Calculated properties

Cu at the Σ5 (001) twist boundary in face-centred cubic Al (0.80 nm² per solute atom) was studied in r2SCAN meta-GGA (remark: not checked against measurements), where its segregation energy to the free surface, referenced to a substitutional solute in bulk Al, most favourable site on either fracture surface (negative favours segregation) equals 0.02 eV.